With LAK on r²SCAN geometries, we obtain for an In atom (bonded to 6 O at 2.16 to 2.33 Å) in amorphous In-Zn mixed oxide with a molar In-to-Zn ratio of 2:1 (defect-free, quenched sample 3) (remark: such values missed their lab check, which had only other elements; a learned potential made the glass; the sign means little, as η is near 1) a ¹¹⁵In C_Q of 134 MHz.

Calculations on an In atom (with a share of the trapped electrons; neighbours O at 2.14, 2.18, 2.25 and 2.38 Å; nearest metal In at 3.00 Å; 1.71 Å from the defect) at an O vacancy with one H 2.2 Å away (charge -1; as H on metal; the missing O was bonded to 2 In and 1 Zn; the metals nearest to the vacant site are Zn at 1.7 Å, In at 1.7 Å, In at 1.9 Å, Zn at 3.1 Å and Zn at 3.5 Å) in amorphous In-Zn mixed oxide with a molar In-to-Zn ratio of 1:1 with LAK on r²SCAN geometries (remark: such values missed their lab check, which had only other elements; a learned potential made the glass; it may ionize in a larger cell; metals trap two of the electrons, and in HSE06 such forms are almost never as stable as charge +1) yield a ¹¹⁵In C_Q of -245 MHz and an EFG asymmetry parameter η of 0.41.

Calculations on an In atom (with a share of the trapped electrons; neighbours O at 2.13, 2.13, 2.23 and 2.33 Å; nearest metal In at 2.85 Å; 3.5 Å from the defect) at interstitial H (charge -1; as a hydroxyl; nearest metals Zn at 2.5 Å, In at 2.6 Å, In at 2.9 Å, In at 2.9 Å and In at 3.0 Å) in amorphous In-Zn mixed oxide with a molar In-to-Zn ratio of 5:1 with HSE06 on r²SCAN geometries (remark: such values missed their lab check, which had only other elements; a learned potential made the glass; it may ionize in a larger cell; metals trap two of the electrons, and in HSE06 such forms are almost never as stable as charge +1; the sign means little, as η is near 1) yield a ¹¹⁵In C_Q of -241 MHz and an EFG asymmetry parameter η of 0.93.

Calculations on an In atom (bonded to 6 O; 3.75 Å from the defect) at an O vacancy (charge 0; the missing O was bonded to 3 In and 2 Zn; nearest metals In at 1.5 Å, In at 2.3 Å, In at 2.4 Å, Zn at 2.4 Å and Zn at 2.5 Å) in amorphous In-Ga-Zn oxide (In:Ga:Zn = 4:1:1) with r2SCAN (remark: such values missed their lab check, which had only other elements; a learned potential made the glass) yield a ¹¹⁵In C_Q of 138 MHz and an EFG asymmetry parameter η of 0.82.

With r2SCAN, we obtain for an In atom (bonded to 6 O; 3.26 Å from the defect) at an O vacancy holding one H (charge +1; as H on metal; the missing O was bonded to 1 In and 2 Ga; nearest metals Ga at 1.8 Å, Ga at 2.0 Å, In at 2.6 Å, In at 3.3 Å and In at 3.3 Å) in amorphous In-Ga oxide (In:Ga = 2:1) (remark: such values missed their lab check, which had only other elements; a learned potential made the glass) a ¹¹⁵In C_Q of -168 MHz and an EFG asymmetry parameter η of 0.69.

Calculations on an In atom (bonded to 4 O; to 5 O without the defect; 2.43 Å from the defect) at an O vacancy (charge +2; the missing O was bonded to 3 In; nearest metals In at 2.3 Å, In at 2.4 Å, In at 3.3 Å, In at 3.4 Å and In at 4.0 Å) in amorphous In2O3 with LAK on r²SCAN geometries (remark: such values missed their lab check, which had only other elements; a learned potential made the glass; includes a lasting rearrangement of the glass) yield a ¹¹⁵In C_Q of 128 MHz.

Calculations on an In atom (bonded to 6 O; 3.75 Å from the defect) at an O vacancy holding one H (charge -1; as H on metal; the missing O was bonded to 4 In; nearest metals In at 1.7 Å, In at 2.3 Å, In at 2.4 Å, In at 2.7 Å and In at 3.2 Å) in amorphous In-Ga oxide (In:Ga = 3:1) with LAK on r²SCAN geometries (remark: such values missed their lab check, which had only other elements; a learned potential made the glass; it may ionize in a larger cell; metals trap two of the electrons, and in HSE06 such forms are almost never as stable as charge +1) yield a ¹¹⁵In C_Q of 174 MHz.

Calculations on an In atom (bonded to 5 O; 2.93 Å from the defect) at interstitial H (charge -1; as a hydroxyl; nearest metals Ga at 2.5 Å, In at 2.7 Å, In at 2.9 Å, In at 2.9 Å and In at 3.0 Å) in amorphous In-Ga-Zn-O (In:Ga:Zn = 3:2:1) with r2SCAN (remark: such values missed their lab check, which had only other elements; a learned potential made the glass; it may ionize in a larger cell; metals trap two of the electrons, and in HSE06 such forms are almost never as stable as charge +1; includes a lasting rearrangement of the glass) yield a ¹¹⁵In C_Q of -62 MHz and an EFG asymmetry parameter η of 0.23.

Calculations on an In atom (bonded to 5 O; to 4 O without the defect; 3.85 Å from the defect) at interstitial H (charge -1; as a hydroxyl; nearest metals Ga at 2.5 Å, In at 2.6 Å, In at 2.6 Å, Ga at 2.6 Å and In at 3.1 Å) in amorphous In-Ga-Zn-O (In:Ga:Zn = 3:1:1) with LAK on r²SCAN geometries (remark: such values missed their lab check, which had only other elements; a learned potential made the glass; metals trap two of the electrons, and in HSE06 such forms are almost never as stable as charge +1) yield a ¹¹⁵In C_Q of -128 MHz.